Computed values

C9H14Cl6N2O4 (P21); r2SCAN+rVV10; 2p orbital population per N atom (occupied states) 3.7; VBM-referenced center of mass of the occupied N 2p partial DOS -6.71 eV; 3p orbital population per Cl atom (occupied states) 5.1; VBM-referenced center of mass of the occupied Cl 3p partial DOS -2.51 eV
ZnWO4 (No. 15); r2SCAN+rVV10; density-of-states mass md* for holes 2.7 m_0; effective valence band density of states (300 K) 1.1e+20 cm^-3; ΔE(VB1–VB2) 0.29 eV
La3Ag4Ga2 (No. 12); r2SCAN; 5d orbital population per La atom (occupied states) 2.2; lanthanum 5d band centre (filled states only, Fermi level at zero) -2.09 eV; 4f orbital population per La atom (occupied states) 0.2; lanthanum 4f band centre (filled states only, Fermi level at zero) -1.50 eV; 4d orbital population per Ag atom (occupied states) 9.7; silver 4d band centre (filled states only, Fermi level at zero) -5.10 eV
Hg3GeO2F6 (No. 164); r2SCAN+rVV10; volume per atom 16 Å^3/atom